crystal, space group, system, functional, remark, result
amorphous Ga2O3, -, "Ga atom (bonded to 4 O; 3.91 Å from the defect) at an O vacancy holding one H (charge +1; as H on metal; the missing O was bonded to 3 Ga; nearest metals Ga at 1.7 Å, Ga at 1.9 Å, Ga at 2.1 Å, Ga at 3.3 Å and Ga at 3.4 Å)", r2SCAN, such values missed their lab check; a learned potential made the glass, ⁷¹Ga QCC (C_Q) 9.5 MHz; quadrupole asymmetry parameter η 0.59
clean (110) surface of RuAl, -, "surface Al atom (bonded to 6 Ru and 4 Al, and to Si of the adsorbate; 0.1 Å below the adsorbate-free surface's top heavy atom) beside reacted SiMeCl3 (split into CH3Si (on Al and Ru) and 3 × Cl (on Al and Ru)), coverage = 1.00/nm2", r²SCAN ΔSCF on r²SCAN+rVV10 geometries, "its lab check passed, but had no case like this; other products may be lower", Al 2p3/2 chemical shift referenced to the substrate's own Al 2p3/2 line 0.32 eV; initial-state term of ΔEB(Al 2p3/2) relative to the substrate line 0.46 eV; final-state contribution to the Al 2p3/2 core-level shift relative to the substrate peak -0.14 eV
a free-standing (-101) film of 8 cation layers cut from monoclinic (P21/c) HfO2, -, "at +1.5% biaxial strain, bare", r²SCAN+rVV10, not checked against measurements; the k-mesh can miss a band edge, two-surface average ionization energy (IE) 6.64 eV; electron affinity referenced to the mean vacuum level of the two surfaces 1.88 eV; calculated Eg (counting any surface states) 4.76 eV
NO/Al₃Sc(111) with mixed Al/Sc termination, -, -, detailed balance with unit sticking on RPBE//rev-vdW-DF2, the same calculation in rev-vdW-DF2 missed its lab check on binding energies, log10(k_des/s⁻¹) at 200 °C -8.3; log10(k_des/s⁻¹) at 300 °C -3.9; log10(k_des/s⁻¹) at 400 °C -0.8
one C atom filling a single Ti vacancy 1.8 Å beneath the Si-terminated (111) facet of TiSi₂ (C54), -, "C relaxes to an off-site position, axes chosen so that a < b < c", r²SCAN+rVV10 on rescaled rev-vdW-DF2 geometries, the same calculation in rev-vdW-DF2 missed its lab check on pure metals; the clean surface is partly reconstructed, "substitutional incorporation energy (C supplied by gaseous CH₄ minus 2 H₂, displaced Ti going to crystalline Ti) 5.43 eV"
"Ge(100)-(2×1), with one OH and one H on each dimer, and every OH on the same side of the row", -, "Si atom (in C3H9Si; bonded to 3 C, and to O of the surface) of reacted SiMe3Cl (split into C3H9Si (on O) and Cl (with no bond to the surface)), coverage 0.78 per nm²", r²SCAN ΔSCF on r²SCAN+rVV10 geometries, "its lab check passed, but had no case like this; other products may be lower", "EB(Si 2p3/2) (adsorbate-free surface E_vac = 0, calibrated to one experimental line) 105.88 eV"
bare Cu(100) substrate, -, "ordered monolayer of the thiol C12H26S (R-SH → RS* + ½ H2, R = dodecyl), molecular coverage 5.26 nm⁻², 2 per periodic cell", BEEF-vdW on rev-vdW-DF2 geometries, this kind of calculation missed its lab check; without the metal adatoms that real thiolates bind; such changes were mostly too negative, ΔWF upon coating -1.66 eV
bare Co(0001) as against amorphous SiO₂ with 4.1 × 10¹⁴ OH/cm², -, "initial uptake of MoOF4 with no inhibitor, precursor partial pressure 10 Pa", transition-state theory on optB88-vdW//r²SCAN+rVV10 (no better than guessing on published processes), "r2SCAN+rVV10 missed its lab check on sticking probabilities; first steps on ideal surfaces, not a film's selectivity; one patch of a glass that a learned potential made; the limits are for a further step that takes 1 s or no time; the slab has a lower form; this approach missed its lab check on selectivity; uptake on Co(0001) may be too high", "lower bound on the uptake rate on Co(0001) relative to that on SiO₂ at 250 °C, as log10 -2.2; lower bound on the uptake rate on Co(0001) relative to that on SiO₂ at 400 °C, as log10 -4.8; lower bound on the uptake rate on Co(0001) relative to that on SiO₂ at 550 °C, as log10 -6.2; maximum log10 ratio of uptake rates, Co(0001) over SiO₂, at 250 °C (upper bound) 0.1; maximum log10 ratio of uptake rates, Co(0001) over SiO₂, at 400 °C (upper bound) 0.8; maximum log10 ratio of uptake rates, Co(0001) over SiO₂, at 550 °C (upper bound) 1.5"
CH₃C(O)NCH* dissociation to CH₃C(O)NC* + H* at the (0001) surface of cobalt, -, -, optB88-vdW//rev-vdW-DF2, not checked against measurements, ΔE of reaction with adsorbates at infinite separation -0.29 eV
ruthenium–silver neutral-atom pair in isolation, -, best candidate found for the electronic ground state, scalar-relativistic r²SCAN, -, E_HOMO at R = 0.8 Å -4.58 eV; E_HOMO at R = 0.9 Å -4.78 eV; E_HOMO at R = 1 Å -4.99 eV; E_HOMO at R = 1.1 Å -5.08 eV; E_HOMO at R = 1.2 Å -4.70 eV; E_HOMO at R = 1.3 Å -4.35 eV
Sn₅Ba₃, "Cmcm, #63", "relaxed using the r2SCAN functional, b the shortest axis and c the longest", r²SCAN + spin-orbit coupling, -, areal ballistic conductance for transport normal to the (111) plane 0.178 ×10¹⁵ S/m²
"β-Si₃N₄(0001) with 6.0 OH and 6.0 NH per nm², in which F has replaced 6.0 OH per nm²", -, 1.50 nm² supercell, r²SCAN+rVV10, the starting surface has a lower form, HOMO level of the slab's upper half relative to vacuum -6.25 eV; CBM of the slab's upper half vs. vacuum -0.93 eV
"hydroxylated α-Al2O3(0001), with 15.3 bridging OH per nm²", -, "band of the skeletal bend at Al bonded to six O (mixed with the Hf-O stretch of O bonded to two Al and Hf; Al-O stretch of O bonded to two Al and Hf; one mode per cell) at the reacting site before the step O-H* + O-HfCl3* → (O)2HfCl2* + HCl (earlier: HfCl4 binds at O-H and loses Cl as HCl), 1.4 nm² cell", PBEsol, not checked against measurements, IR intensity per cell with the field normal to the surface 87 km/mol
the gas-phase dissociative ionization e⁻ + Rh(NH3) → Rh⁺ + NH3 + 2 e⁻, -, -, PBE0-D3(BJ)//ωB97X-D3(BJ), not checked against measurements; an atom's spin-orbit lowering may be too small, thermochemical threshold at 0 K 8.29 eV
"substrate-free Hf₀.₅Zr₀.₅O₂ film 6 cation layers thick, cut parallel to the (001) plane of the tetragonal P42/nmc crystal", -, "indexed with a = 3.6 Å, b = 3.6 Å, c = 5.2 Å, Hf and Zr on alternating planes, each surface with 2 added O in peroxide form per 26 Å²", r²SCAN+rVV10, not checked against measurements, average surface M–O_4c bond length 2.24 angstrom; average Bader charge of surface O_4c -1.34 e; mean bond length of peroxide O bound to 1 cation (at the surface) 2.02 Å; mean Bader charge of peroxide O bound to 1 cation (at the surface) -0.48 e; mean bond length of peroxide O bound to 2 cations (at the surface) 2.13 Å; mean Bader charge of peroxide O bound to 2 cations (at the surface) -0.70 e
the reaction Ir(CH3)F5* + H* → IrF5* + CH4* on Al/Ir-terminated IrAl(110), -, -, optB88-vdW//rev-vdW-DF2, this method puts whole depositions too far uphill, ΔE of reaction with adsorbates at infinite separation -1.29 eV
OSG network (SiCOH) of composition Si₂₇C₁₈O₄₅H₅₄ with 1.5 silicon atoms per CH3 group, -, "one HCl molecule, at the TS, bottleneck of one cell, d(center–nearest atom) = 1.64 Å in the unperturbed host, guest–host d_min = 1.78 Å for H···O", r²SCAN+rVV10, "the glass is a bond-switching model; what the saddle joins is unconfirmed; one of the path's saddles is unconfirmed, so the barrier may be too low; a lower path may be missing; the top is approximate, as no saddle converged", sum of the net Bader charges of the molecule's atoms -0.02 e; intramolecular bond distance 1.307 angstrom; max. glass-atom displacement 1.52 angstrom; strain energy of the glass network 0.40 eV
transition state of the gas-phase protolysis Ir(MeCp)(chd) + HCOOH → Ir(HCOO)(chd) + MeCpH, -, "singlet path; MeCpH: 1-methylcyclopentadiene, chd: 1,3-cyclohexadiene", ωB97X-D3(BJ), -, interatomic distance R(H-C) of the incipient bond 1.45 angstrom; Mayer bond order between the bond-forming H and C atoms 0.45
"TiN(111), with a full layer of O in the places of the next N, after adsorbing 19.4 F per nm²", -, "reaction F(g) → F(surface), 0.93 nm² supercell", RPBE//r²SCAN+rVV10, "not checked against measurements; a rebuilt layer, which a real surface needn't reach", average reaction energy from zero to this coverage -4.21 eV
Si (silicon), -, "Cᵢ–Pt_Si complex, charge -1, spin 1/2, about Cs symmetry, nucleus: C with 3 Si at 1.81 to 1.87 Å, part of the defect and with the most spin", r²SCAN on HSE06 geometries, in a test radical the isotropic part was over 25% off the all-electron value, isotropic ¹³C hyperfine coupling constant 106 MHz; ¹³C anisotropic hyperfine parameter b (A∥ = a + 2b) 51.7 MHz
the gas-phase dissociative ionization e⁻ + POF2 → POF + F⁺ + 2 e⁻, -, -, ωB97M-V//ωB97X-D3(BJ), not checked against measurements, thermochemical threshold at 0 K 20.52 eV
"an As dangling bond (backed by one Al, one Ga and one In) with O in place of the As near the interface of Al2O3 on As-terminated In0.5Ga0.5As(001)", -, "0.8 Å into the In0.5Ga0.5As from interface 2, the lower As-terminated (001) face of In0.5Ga0.5As against Al2O3", TASK, one site in one model; the same calculation in HSE06 missed its lab check, defect transition level (0/-2) above EV of In₀.₅Ga₀.₅As 0.25 eV
Al₃Zr₂, "Fdd2, #43", -, r²SCAN+rVV10//rev-vdW-DF2, -, enthalpy of formation at 298 K (harmonic approximation) -0.580 eV/atom
"S at the Ru/TiN coincidence phase boundary, (0001) plane of Ru against the Ti-terminated (111) plane of TiN", -, "substitution at the most compressed Ru site, coverage one solute per 1.01 nm², 16 and 13 surface cells matched, relative rotation 13.9°, TiN strained 0.3% and 0.3%", r2SCAN, "not checked against measurements; an idealized interface, with no sites tried inside the TiN", "solute segregation energy, referenced to a substitutional site in bulk Ru (negative values favour segregation) -0.52 eV"